First-principles data

| compound | space group | case | method | theoretical smallest direct gap [eV] | experiment |
|---|---|---|---|---|---|
| tetragonal silver indium sulfide(110) | - | d_slab = 8.2 Å | HSE06@PBE | 2.207 | bulk AgInS2 (chalcopyrite, I-42d): band gap 1.87 eV (300 K) |
| CdZn4S4Se(11-20) | R3m | d_slab = 7.8 Å | DFT (PBEsol) | 2.079 | - |